| Formula | Symmetry | Theory | Formation energy [eV per atom] |
|---|---|---|---|
| Sn₂C₃ | No. 160 | r2SCAN+rVV10 | 1.22 |
| Nb₃FeCo₈ | No. 186 | GGA-PBE | -0.10 |